LAK predicts that BaSeP2O8 (C2/m) has a calculated E_g of 3.64 eV.
DFT-HSE06 gives ordered Sr0.75Ca0.25O3 (C2) (applied [010]–[001] shear of +3.6%) a calculated E_g of 4.54 eV.
DFT-HSE06 predicts that N6Zn (C2) (-3% (001) biaxial strain, out-of-plane dimension fixed) has a calculated E_g of 4.96 eV.
GW (G0W0 from r²SCAN) gives HgSSeZn (P3m1) (-3% (10-10) biaxial strain) a calculated E_g of 1.17 eV.
mBEEF gives Co2Si2Zr (I4/mmm) (ε = -3% along [100], all other strain components zero) a calculated E_g of 0.00 eV.
HSE06+D3 gives CO2-I (at 2 GPa) a calculated E_g of 8.78 eV.
DFT-HSE06 predicts that Ba3Mg4Na (P4/mmm) (in the unit cell of Ba3SrMg4) has a calculated E_g of 0.00 eV.
optB88-vdW gives Ni6PbZn (P-6m2) a calculated E_g of 0.00 eV.
DFT (LDA) gives C6H8O2 (C2/c) (at 2 GPa) a calculated E_g of 2.28 eV.
DFT-PBEsol predicts that K2Na3Br5 (C2/m) has a calculated E_g of 3.90 eV.
WC gives Hf2Rh (I4/mmm) a calculated E_g of 0.00 eV. Measurements on Hf2Rh (Ti2Ni type, Fd-3m) find a band gap of 0 eV (a metal, no gap).
DFT-HSE06 gives K4P2Pt (R-3m) a calculated E_g of 0.00 eV.
DFT-HSE06 gives AgBr6Cu (R-3) a calculated E_g of 0.00 eV.
r²SCAN+SOC gives Te4Ti3 (P6_3/m) (in the unit cell of Sb3Te4) a calculated E_g of 0.00 eV.
DFT-HSE06 predicts that Cu2PbTe4Zn (Aem2) (in the unit cell of Cu2ZnGeTe4) has a calculated E_g of 0.00 eV.
HSE12s gives BInN2 (P-6m2) a calculated E_g of 0.00 eV.
DFT-HSE06 gives CGd2N2O2 (P-3m1) (in the unit cell of Ho2CN2O2) a calculated E_g of 5.03 eV.
AM05 predicts that ordered Mg0.25Hg0.75S (R3m) (+2.4% (0001) biaxial strain) has a calculated E_g of 0.00 eV.
rev-vdW-DF2 gives Au2PRbSe4 (I222) (+2.25% (001) biaxial strain, out-of-plane dimension fixed) a calculated E_g of 1.24 eV.
DFT-HSE06 predicts that Hf3Zr2TiCu6 (Cmm2) has a calculated E_g of 0.00 eV.
DFT-r2SCAN gives NbSi4Zr5 (P4/m) a calculated E_g of 0.00 eV.
RS-DDH gives CClN (I4mm) (at 6 GPa) a calculated E_g of 7.33 eV.
TASK predicts that BaSb3 (P2_1/c) has a calculated E_g of 0.98 eV.
DFT-r2SCAN predicts that AuGeSb (F-43m) (+3% uniaxial strain along [110], other dimensions held) has a calculated E_g of 0.00 eV.